DFT results

According to PBEsol on rescaled r²SCAN geometries, the Ru-H pair (Ru on Al's site and interstitial H) in Al (Fm-3m) (108-site supercell, 4.41 Å apart, sharing 1 host neighbour, H beside 4 Al) (remark: not checked against measurements; takes r2SCAN's k-mesh correction, which is too large for this functional) has a binding energy (positive if they attract) of -0.008 eV.
At the r²SCAN+rVV10 on rev-vdW-DF2 geometries level, one W atom on free-standing monolayer 1H-TaS2 with one Ta vacancy (remark: this method missed its lab check; noisy, as this method makes the sheet falsely magnetic) shows a binding energy (at its deepest site, against the free atom, positive if bound) of 13.27 eV and an energy relative to an adatom on the pristine sheet (at its deepest site) of -7.95 eV.
According to rev-vdW-DF2 on r²SCAN+rVV10 geometries, single Cu atom on freestanding GaSe monolayer with one Se vacancy in the top Se layer (remark: the same calculation in r2SCAN+rVV10 missed its lab check) has a binding energy (at its deepest site, against the free atom, positive if bound) of 2.70 eV, an energy relative to the free atom (at the transition state for passing through) of -1.42 eV, an energy relative to an adatom on the pristine sheet (at its deepest site) of -1.73 eV and an energy relative to an adatom on the pristine sheet (at the transition state for passing through) of -0.44 eV.
According to rev-vdW-DF2 on r²SCAN+rVV10 geometries, one Sb atom on free-standing pristine monolayer 1T-PtS2 (remark: the same calculation in r2SCAN+rVV10 missed its lab check; may not be converged) has a binding energy (at its deepest site, against the free atom, positive if bound) of 1.13 eV and an energy relative to the free atom (at the transition state for passing through) of 1.74 eV.
At the HSE06+rVV10 on r²SCAN+rVV10 geometries level, one Pb atom on free-standing monolayer h-BN with a divacancy (remark: the same calculation in r2SCAN+rVV10 missed its lab check) shows a binding energy (at its deepest site, against the free atom, positive if bound) of 6.33 eV, an energy relative to the free atom (at the transition state for passing through) of -4.05 eV, an energy relative to an adatom on the pristine sheet (at its deepest site) of -5.82 eV and an energy relative to an adatom on the pristine sheet (at the transition state for passing through) of -3.55 eV.
According to r2SCAN, the Si_Cu + H_i defect complex in cubic Cu (Fm3̄m) (108-site supercell, 3.99 Å apart, sharing 1 host neighbour, H beside 6 Cu) (remark: not checked against measurements) has a binding energy (positive if they attract) of -0.005 eV.
According to RPBE on r²SCAN+rVV10 geometries, one Rh atom on a free-standing 1H-WS₂ sheet with an isolated W vacancy (remark: the same calculation in r2SCAN+rVV10 missed its lab check) has a binding energy (at its deepest site, against the free atom, positive if bound) of 7.63 eV, an energy relative to the free atom (at the transition state for passing through) of -4.18 eV, an energy relative to an adatom on the pristine sheet (at its deepest site) of -5.58 eV and an energy relative to an adatom on the pristine sheet (at the transition state for passing through) of -2.13 eV.
At the r²SCAN+rVV10 level, Ni adatom on free-standing 1H-MoS₂ monolayer with a MoS_3 vacancy cut from the upper face, one Mo removed with three of its S neighbours (remark: this method missed its lab check) shows a binding energy (at its deepest site, against the free atom, positive if bound) of 5.43 eV, an energy relative to bulk Ni (at its deepest site) of -0.58 eV and an energy relative to an adatom on the pristine sheet (at its deepest site) of -2.15 eV.
According to HSE06+rVV10 on r²SCAN+rVV10 geometries, one Mg atom on free-standing graphene with a 555-777 divacancy (remark: the same calculation in r2SCAN+rVV10 missed its lab check) has a binding energy (at its deepest site, against the free atom, positive if bound) of 1.03 eV, an energy relative to the free atom (at the transition state for passing through) of 4.69 eV, an energy relative to an adatom on the pristine sheet (at its deepest site) of -0.86 eV and an energy relative to an adatom on the pristine sheet (at the transition state for passing through) of 4.86 eV.
According to r2SCAN, the C_i-N_i defect pair in cubic Ir (Fm3̄m) (108-site supercell, 4.19 Å apart, sharing no host neighbours, C beside 6 Ir, N beside 4 Ir) (remark: not checked against measurements; may not be converged with the cell's size) has a binding energy (positive if they attract) of 0.053 eV.
According to rev-vdW-DF2 on r²SCAN+rVV10 geometries, one Sc atom on free-standing pristine monolayer 1H-MoSe2 (remark: the same calculation in r2SCAN+rVV10 missed its lab check; a lower state that displaces an atom of the sheet isn't counted) has a binding energy (at its deepest site, against the free atom, positive if bound) of 1.89 eV.
At the r2SCAN level, the complex of substitutional Al_Mo with off-centre F_Mo in cubic Mo (Im3̄m) (108-site supercell, 3.33 Å apart, on lattice sites 2.73 Å apart, sharing 1 host neighbour, F beside 5 Mo) (remark: this method missed its lab check on indium's pairs in Cu and Ag; may include binding to the vacancy beside F; may not be converged with the k-mesh) shows a binding energy (positive if they attract) of 0.048 eV.
At the RPBE on r²SCAN+rVV10 geometries level, Bi adatom on free-standing 1H-MoS₂ monolayer with a θ = 21.8° 5-7 tilt GB featuring S-S bonds (remark: the same calculation in r2SCAN+rVV10 missed its lab check) shows a binding energy (at its deepest site, against the free atom, positive if bound) of 0.16 eV, an energy relative to the free atom (at the transition state for passing through) of 2.77 eV, an energy relative to an adatom on the pristine sheet (at its deepest site) of -0.21 eV and an energy relative to an adatom on the pristine sheet (at the transition state for passing through) of 2.72 eV.
At the HSE06+rVV10 on r²SCAN+rVV10 geometries level, one Pt atom on free-standing monolayer 1H-MoS2 with two neighbouring S vacancies in the upper face (remark: the same calculation in r2SCAN+rVV10 missed its lab check) shows a binding energy (at its deepest site, against the free atom, positive if bound) of 5.62 eV, an energy relative to the free atom (at the transition state for passing through) of -1.58 eV, an energy relative to an adatom on the pristine sheet (at its deepest site) of -2.73 eV and an energy relative to an adatom on the pristine sheet (at the transition state for passing through) of 1.30 eV.
According to rev-vdW-DF2 on r²SCAN+rVV10 geometries, one Se atom on free-standing graphene with a six-atom hole (one ring) (remark: barely checked against measurements) has a binding energy (at its deepest site, against the free atom, positive if bound) of 7.09 eV.
At the r²SCAN+rVV10 level, one Rh atom on free-standing monolayer InSe with one Se vacancy in the upper face (remark: this method missed its lab check) shows a binding energy (at its deepest site, against the free atom, positive if bound) of 6.20 eV, an energy relative to the free atom (at the transition state for passing through) of -2.94 eV, an energy relative to bulk Rh (at its deepest site) of -0.42 eV, an energy relative to bulk Rh (at the transition state for passing through) of 2.84 eV, an energy relative to an adatom on the pristine sheet (at its deepest site) of -2.78 eV and an energy relative to an adatom on the pristine sheet (at the transition state for passing through) of 0.48 eV.
According to r²SCAN+rVV10, one Cr atom on free-standing monolayer 1H-MoS2 with a vacancy of one Mo and three of its S neighbours (cut from the upper face) (remark: this method missed its lab check) has a binding energy (at its deepest site, against the free atom, positive if bound) of 4.55 eV, an energy relative to the free atom (at the transition state for passing through) of -4.37 eV, an energy relative to bulk Cr (at its deepest site) of -0.80 eV, an energy relative to bulk Cr (at the transition state for passing through) of -0.62 eV, an energy relative to an adatom on the pristine sheet (at its deepest site) of -3.18 eV and an energy relative to an adatom on the pristine sheet (at the transition state for passing through) of -2.99 eV.
At the PBEsol on rescaled r²SCAN geometries level, the Al_Ru + C_i defect complex in hexagonal Ru (P6₃/mmc) (96-site supercell, 2.07 Å apart, sharing 2 host neighbours, C beside 5 Ru) (remark: not checked against measurements; the interaction reaches far, so further shells and periodic images may matter) shows a binding energy (positive if they attract) of 0.083 eV.
According to RPBE on r²SCAN+rVV10 geometries, one Mo atom on a free-standing pristine HfS₂ monolayer with the octahedral 1T structure (remark: the same calculation in r2SCAN+rVV10 missed its lab check; may not be converged) has a binding energy (at its deepest site, against the free atom, positive if bound) of 3.10 eV and an energy relative to the free atom (at the transition state for passing through) of -0.50 eV.
At the r²SCAN+rVV10 level, single Ir atom on unsupported graphene with one V_C point defect (remark: this method missed its lab check) shows a binding energy (at its deepest site, against the free atom, positive if bound) of 9.35 eV, an energy relative to the free atom (at the transition state for passing through) of -5.84 eV, an energy relative to bulk Ir (at its deepest site) of -1.77 eV, an energy relative to bulk Ir (at the transition state for passing through) of 1.74 eV, an energy relative to an adatom on the pristine sheet (at its deepest site) of -8.16 eV and an energy relative to an adatom on the pristine sheet (at the transition state for passing through) of -4.65 eV.
At the rev-vdW-DF2 on r²SCAN+rVV10 geometries level, one Ta atom on a free-standing pristine SnS₂ monolayer with the octahedral 1T structure (remark: the same calculation in r2SCAN+rVV10 missed its lab check; may not be converged; a lower state that displaces an atom of the sheet isn't counted) shows a binding energy (at its deepest site, against the free atom, positive if bound) of 9.51 eV.
According to HSE06+rVV10 on r²SCAN+rVV10 geometries, single Co atom on unsupported graphene with one V_C point defect (remark: the same calculation in r2SCAN+rVV10 missed its lab check) has a binding energy (at its deepest site, against the free atom, positive if bound) of 6.16 eV, an energy relative to the free atom (at the transition state for passing through) of -3.08 eV, an energy relative to an adatom on the pristine sheet (at its deepest site) of -5.89 eV and an energy relative to an adatom on the pristine sheet (at the transition state for passing through) of -2.81 eV.
At the rev-vdW-DF2 on r²SCAN+rVV10 geometries level, a single B atom on a pristine freestanding h-BN monolayer (remark: barely checked against measurements) shows a binding energy (at its deepest site, against the free atom, positive if bound) of 0.66 eV.
According to HSE06+rVV10 on r²SCAN+rVV10 geometries, one Sb atom on free-standing monolayer 1T-PtSe2 with two Se vacancies, one in each face and as close as they can be (remark: the same calculation in r2SCAN+rVV10 missed its lab check; may not be converged) has a binding energy (at its deepest site, against the free atom, positive if bound) of 4.51 eV, an energy relative to the free atom (at the transition state for passing through) of -2.68 eV, an energy relative to an adatom on the pristine sheet (at its deepest site) of -3.30 eV and an energy relative to an adatom on the pristine sheet (at the transition state for passing through) of -1.47 eV.
According to r²SCAN+rVV10, one Ag atom on free-standing pristine monolayer h-BN, at 2% biaxial tension (remark: this method missed its lab check) has a binding energy (at its deepest site, against the free atom, positive if bound) of 0.30 eV, an energy relative to the free atom (at the transition state for passing through) of 8.26 eV, an energy relative to bulk Ag (at its deepest site) of 2.86 eV and an energy relative to bulk Ag (at the transition state for passing through) of 11.43 eV.
At the r²SCAN+rVV10 level, V single atom on pristine 1H-phase MoS₂ monolayer, free-standing (remark: this method missed its lab check) shows a binding energy (at its deepest site, against the free atom, positive if bound) of 2.44 eV, an energy relative to the free atom (at the transition state for passing through) of 0.10 eV, an energy relative to bulk V (at its deepest site) of 2.47 eV and an energy relative to bulk V (at the transition state for passing through) of 5.01 eV.
At the HSE06+rVV10 on r²SCAN+rVV10 geometries level, one zinc atom on free-standing monolayer 1H-WS₂ with a vacancy of one tungsten and all its six sulfur neighbours (remark: the same calculation in r2SCAN+rVV10 missed its lab check; the empty opening is metastable) shows a binding energy (at its deepest site, against the free atom, positive if bound) of 4.20 eV and an energy relative to an adatom on the pristine sheet (at its deepest site) of -4.01 eV.
According to HSE06+rVV10 on r²SCAN+rVV10 geometries, one Ru atom on free-standing graphene with a divacancy rebuilt as three pentagons and three heptagons (remark: the same calculation in r2SCAN+rVV10 missed its lab check) has a binding energy (at its deepest site, against the free atom, positive if bound) of 2.94 eV, an energy relative to the free atom (at the transition state for passing through) of 0.58 eV, an energy relative to an adatom on the pristine sheet (at its deepest site) of -1.58 eV and an energy relative to an adatom on the pristine sheet (at the transition state for passing through) of 1.94 eV.
At the RPBE on r²SCAN+rVV10 geometries level, Co adatom on free-standing 1H-MoSe₂ monolayer with a MoSe_3 vacancy cut from the upper face, one Mo removed with three of its Se neighbours (remark: the same calculation in r2SCAN+rVV10 missed its lab check) shows a binding energy (at its deepest site, against the free atom, positive if bound) of 4.52 eV and an energy relative to an adatom on the pristine sheet (at its deepest site) of -2.94 eV.
According to HSE06+rVV10 on r²SCAN+rVV10 geometries, one Ca atom on free-standing monolayer 1H-WS2 with one W vacancy (remark: the same calculation in r2SCAN+rVV10 missed its lab check) has a binding energy (at its deepest site, against the free atom, positive if bound) of 6.59 eV, an energy relative to the free atom (at the transition state for passing through) of -4.64 eV, an energy relative to an adatom on the pristine sheet (at its deepest site) of -5.63 eV and an energy relative to an adatom on the pristine sheet (at the transition state for passing through) of -3.68 eV.
At the rev-vdW-DF2 on r²SCAN+rVV10 geometries level, single Ti atom on a freestanding h-BN monolayer with a tetravacancy made by removing one boron atom and its three nearest neighbours (remark: the same calculation in r2SCAN+rVV10 missed its lab check) shows a binding energy (at its deepest site, against the free atom, positive if bound) of 3.06 eV and an energy relative to an adatom on the pristine sheet (at its deepest site) of -2.15 eV.
At the rev-vdW-DF2 on r²SCAN+rVV10 geometries level, one Mo atom on free-standing monolayer 1H-WSe2 with O in place of one Se of the upper face (remark: the same calculation in r2SCAN+rVV10 missed its lab check; a lower state that displaces an atom of the sheet isn't counted) shows a binding energy (at its deepest site, against the free atom, positive if bound) of 2.49 eV and an energy relative to an adatom on the pristine sheet (at its deepest site) of -1.67 eV.